Computed values

compound	theory	remark	rate per path of descending the step by a hop (25 °C) [s⁻¹]	rate per path of descending the step by a hop (100 °C) [s⁻¹]
single Al adatom at a square-microfacet (A-type) step on the Zn(0001) surface	transition-state theory on PBEsol with r²SCAN+rVV10's prefactor	the same calculation in r2SCAN+rVV10 missed its lab check on barriers; the adatom is metastable, as it's lower once it enters or rearranges the surface	1.4e+10	3.8e+10